Ir(111) (clean), band of the antisymmetric C-H stretch of CH3 bonded to Si (6 modes per cell) at the reacting site before the step SiMe3* → SiMe2* + Me* (earlier: SiMe3(NMe2) dissociates at its bond to NMe2), 1.0 nm² cell
functional: r2SCAN+rVV10
mean length of the bonds involved in the stretch: 1.096 angstrom
bond-projected interatomic force constant in Cartesian coordinates: 29.6 eV/Å²

MoCl<sub>5</sub>* → MoCl<sub>4</sub>* + Cl* on Mo(110) precovered with 5.3 CO/nm², 1.12 nm² cell
functional: RPBE//rev-vdW-DF2
remark: an adsorbed state may be short-lived; it may split as it lands
activation barrier relative to the adsorbed reactant: 0.24 eV

Co-for-Al substitution at the CSL interface of Al<sub>3</sub>Sc(111) and WC-type TaN(0001) (N-terminated), substituting on the most compressed Al site, one solute atom per 0.87 nm², matched at 1:4 surface cells, rotated by 0°, TaN strained by -1.6% and -1.6%
functional: r2SCAN
remark: not checked against measurements; an idealized interface, with no sites tried inside the TaN
ΔE<sub>seg</sub> from a substitutional site in bulk Al<sub>3</sub>Sc (negative = attractive): 0.25 eV

heavily vanadium-doped SiGe (F-43m, 1.5×10²¹ dopant atoms/cm³ on 6.25% of the silicon sites), ordered alloy, periodic array of neutral dopants, at the undoped r2SCAN lattice, no spin-orbit coupling
functional: r2SCAN
remark: the same calculation in HSE06 missed its lab check
Drude effective mass for an equal density of holes in the rigid bands of the undoped host: 0.347 m_e
unscreened free-carrier plasma energy from rigid emptying of the undoped host's valence bands to the same hole concentration: 2.41 eV

GaEt3 adsorbed on bare Al(111), coverage 0.91 per nm², intact
functional: rev-vdW-DF2
remark: the same calculation in r2SCAN+rVV10 missed its lab check; at best metastable, as a reacted form is lower in r2SCAN+rVV10
adsorbate binding energy E<sub>b</sub> (more negative = stronger binding): -0.77 eV

4H-SiC, boron–beryllium defect pair (B<sub>Si</sub>–Be<sub>Si</sub>), 4H polytype, charge -1, C1 symmetry, atom: the defect's Be, with 3 C as neighbours
functional: r2SCAN
largest wavenumber from the one-atom partial Hessian (rest of the lattice frozen): 657 cm⁻¹
Einstein wavenumber along the intermediate principal axis (all other atoms fixed): 640 cm⁻¹
lowest vibrational wavenumber from the single-atom partial Hessian (all other atoms frozen): 463 cm⁻¹

Si<sub>2</sub>H<sub>6</sub> adsorbed on Si-terminated IrSi(011) (b < a < c) precovered with 7.6 Si nm⁻², 1.57 nm² cell
functional: r2SCAN+rVV10//rev-vdW-DF2
remark: the same calculation in rev-vdW-DF2 missed its lab check on clean surfaces; an adsorbed state may be short-lived; it may split as it lands; it binds differently on the clean surface
ΔE<sub>ads</sub> relative to the clean surface (positive = weaker adsorption): 0.07 eV

reaction N<sub>2</sub>O* → NO* + N* on Rh(111) precovered with 1.3 hfac per nm², 1.57 nm² cell, hfac: hexafluoroacetylacetonate
functional: RPBE//rev-vdW-DF2
remark: not checked against measurements
reaction energy with each species adsorbed separately: -1.82 eV